Simulation summary

Zr8Cu3Ag (P4/mmm) by r2SCAN meta-GGA => unscreened intraband plasma energy 3.33 eV, unscreened plasma energy (minimum over polarisation directions) 2.81 eV, lowest-energy plasmon 13.68 eV, plasmonic figure of merit −ε′/ε″ at 633 nm 0.02, solar absorptivity of the opaque material 39 %, fraction of daylight transmitted by a 10-nm-thick film 18 %
Sr$_4$ScIn$_5$ (P4/mmm) by r2SCAN meta-GGA => unscreened intraband plasma energy 4.43 eV, unscreened plasma energy (minimum over polarisation directions) 3.42 eV, lowest-energy plasmon 10.57 eV, plasmonic figure of merit −ε′/ε″ at 633 nm 0.46, solar absorptivity of the opaque material 38 %, fraction of daylight transmitted by a 10-nm-thick film 33 %
Lu2Pd2In (P4/mbm) by r2SCAN meta-GGA => unscreened intraband plasma energy 3.79 eV, unscreened plasma energy (minimum over polarisation directions) 3.32 eV, lowest-energy plasmon 13.47 eV, plasmonic figure of merit −ε′/ε″ at 633 nm 0.43, solar absorptivity of the opaque material 37 %, fraction of daylight transmitted by a 10-nm-thick film 32 %
Cu$_2$TiSn (Pmmn) by r2SCAN meta-GGA => unscreened intraband plasma energy 3.71 eV, unscreened plasma energy (minimum over polarisation directions) 2.82 eV, lowest-energy plasmon 14.58 eV, solar absorptivity of the opaque material 47 %, fraction of daylight transmitted by a 10-nm-thick film 33 %, hyperbolic window width 0.00 eV